Computed values

W6Ag [Fmmm], -0.8% biaxial strain in the (100) plane by GFN1-xTB (tight binding) => volume 17.3 Å³ per atom
GeBi2Sb2Te7 [P-3m1], +0.5% biaxial strain in the (0001) plane by rev-vdW-DF2 => lattice constant a 4.369 Å, lattice constant c 23.62 Å, density 6.920 g/cm³, mean distance to the nearest neighbour 3.065 Å, shortest distance from Sb to its first shell of neighbours 3.036 Å, longest distance from Sb to its first shell of neighbours 3.205 Å
Ge5Si3 [R3m], +2.25% uniaxial strain along [0001], other dimensions held by LAK => hole mass (harmonic mean over directions) 0.131 m_e
HfSiO4 (hafnium silicate) [F-43m], -0.75% biaxial strain in the (001) plane by DFT (PBE) => static permittivity 3.9 [measured: unstrained HfSiO4 (amorphous): static permittivity 15]
Pb2ZrTiO6 (PZT 50/50) [Pmm2], +0.5% biaxial strain in the (001) plane by MACE-MPA-0 (machine-learned potential) (remark: without LO-TO splitting) => top optical phonon 733 cm⁻¹
zinc-blende GaN [F-43m], +1.5% uniaxial strain along [111] by DFT (PBE) => energy relative to the unstrained cell 2.716 meV/atom, uniaxial stress, positive in tension 5.028 GPa
ReSTe [R3m] by r²SCAN+D3(BJ) => energy of formation -0.09 eV per atom
Ga4P3As [Amm2] by DFT (PBEsol) => hole mass (harmonic mean over directions) 0.200 m_e